At the PET-MAD-S 1.6 (machine-learned potential) level, a freestanding sheet of BiSbTa$_{2}$Se$_{8}$ (remark: doubtful: the cell and its end members may not have kept one structure) shows an energy of mixing from SbTaSe4 and BiTaSe4 as such sheets of 0.620 meV/atom.

According to PBEsol, Se-site Br (next to 1 Cd and 3 Mg) in MgCdSe$_{2}$ [P6$_{3}$mc] (25% Br doping) (remark: doubtful) has a net spin moment of the cell of 0.144 μB and a largest spin moment on one atom of 0.012 μB.

At the r²SCAN level, HfTaNbTiO8 [Cmm2] shows a density of states within about 0.4 eV of the Fermi level of 0.334 states/eV per atom, a spin polarisation near the Fermi level of 80.92 % and a largest spin moment on one atom of 0.801 μB.

According to HSE06@PBE, neutral S on the In site in InGa$_{3}$Se$_{2}$S$_{2}$ [P3m1] (simulation box of 32 atoms) has a calculated gap between filled and empty levels of 0.925 eV, a net spin moment of the cell of 1 μB and a largest spin moment on one atom of 0.294 μB.

According to TPSS, a freestanding sheet of InGaSe$_{2}$ [R3m] (3 ML) (remark: doubtful) has an ionization potential of 5.7 eV.

According to PBE, the Ca$_{2}$NF (11$\bar{2}$0) surface [R$\bar{3}$m] (3.5 Å thin film) has a calculated smallest direct gap of 0.736 eV.

According to HSE06@PBE, a freestanding sheet of HfSSe [P2/m] (4 ML) has a calculated smallest direct gap of 1.395 eV.

At the MACE-MPA-0 (machine-learned potential) level, a neutral P vacancy defect in Al$_{2}$SbP [P$\bar{4}$m2] (32-atom host supercell, chemical potentials taken from the elemental phases) shows a defect formation energy of 3.1 eV.

According to PBEsol+D3(BJ), Cu [Fm$\bar{3}$m] has a density of states within about 0.2 eV of the Fermi level of 0.298 states/eV per atom and a mean Fermi velocity of 10.93 10⁵ m/s.

At the PBEsol level, InHF$_{2}$ [P4/mmm] shows a calculated band gap of 0.7 eV.

At the PBE level, Cu2AlInF8 [Immm] (remark: doubtful: the cell and its end members may not have kept one structure) shows an energy of mixing from CuInF4 and CuAlF4 in the Cmmm structure of 7.960 meV/atom.

According to GFN1-xTB (tight binding), neutral Ge on the Si site (site 2 of 5) in GeSi$_{5}$N$_{8}$ [Pm] (simulation box of 28 atoms) has a calculated widest gap near the Fermi level of 4.026 eV and a calculated gap between filled and empty levels of 4.026 eV.

At the PBEsol level, a neutral N vacancy defect (site 4 of 8) in Ge$_{3}$Si$_{3}$N$_{8}$ [Pm] (28-atom host supercell, chemical potentials taken from the elemental phases) shows a defect formation energy of 4.5 eV.

At the PBE level, KNaAg$_{2}$Se$_{2}$ [Cm] shows a hole mass (harmonic mean over directions) of 0.687 m_e.

At the r²SCAN level, a neutral native C interstitial in Ti$_{2}$HgC$_{2}$ [P4mm] (40-atom host supercell, chemical potentials taken from the elemental phases) shows a defect formation energy of 1.9 eV.

At the SevenNet-l3i5 (machine-learned potential) level, SnGe2O6 [C2/c] shows an energy of formation of -1.6 eV per atom.